Simulation summary

[HSE06] Cs2Sc2As2O (I4/mmm): computed direct band gap = 0.956 eV
[HSE06] In2AlP2As (Cm): computed direct band gap = 1.701 eV
[HSE06] ordered PbS0.25Te0.75 (P4/mmm): computed direct band gap = 0.591 eV
[vdW-DF3-opt2] RbLiCdSe2 (I-4m2): computed direct band gap = 1.376 eV
[PBEsol] YInAl2N4 (C2/m): computed direct band gap = 1.984 eV
[HSE06] ScGeBiTe4, sheet, +1.5% in-plane biaxial strain: computed direct band gap = 1.214 eV, hole eff. mass (directional harmonic avg.) = 0.505 m₀, strain energy = 3.281 meV per atom, average in-plane stress (tensile positive) = 1.591 N/m
[HSE06] Ga7N2P5 (I-4m2), +0.75% axial strain in the [001] direction: computed direct band gap = 1.190 eV
[HSE06] K2NiF4-type Ca2GeO4 (I4/mmm): computed direct band gap = 5.633 eV, hole eff. mass (directional harmonic avg.) = 1.242 m₀
[HSE06] CsRbSn2O3 (R-3m): computed direct band gap = 1.849 eV, median ħω of optical transitions = 5.976 eV
[M05-2X] Cu3NbS4 (I-42m): computed direct band gap = 4.349 eV
[RS-DDH] C6H6INO (P2_1), at 0.5 GPa: computed direct band gap = 5.802 eV
[r2SCAN] ordered Ba2.5Sr0.5Ti2O7 (Amm2), -0.5% axial strain in the [001] direction: computed direct band gap = 2.312 eV
[DD-r2SCANH] C27H22N2O (P-1), at 1 GPa: computed direct band gap = 3.506 eV
[HSE06] CsHBr2 (I4/mcm), +1.5% shear, axes [110] and [001]: computed direct band gap = 5.658 eV, strain energy = -0.397 meV per atom, shear component of the stress tensor = 0.068 GPa
[HSE06] BaNaBiTe3 (P21/m): computed direct band gap = 1.119 eV
[DD-RSH-CAM] OsO2F4 (P6_1), +0.5% equibiaxial strain in (0001): computed direct band gap = 6.092 eV